DFT results

r2SCAN+rVV10 predicts that Cd4Te3Se (P-43m) has a bulk modulus of 45 GPa. r2SCAN+rVV10 gives gadolinium thorium telluride (GdThTe6) (Pm) a calculated band gap of 0.00 eV.